Simulation summary

V_O near the a-La2O3/a-HfO2 interface, layer: amorphous La2O3, distance from interface 2: 3.5 Å, bonded atoms: 4 La by TASK (remark: one site in one model; the glass itself may hold the carrier; includes a wider rearrangement of the stack; not converged with the cell's size; the same calculation in HSE06 missed its lab check) => +1/0 CTL referenced to the VBM of amorphous La2O3 4.49 eV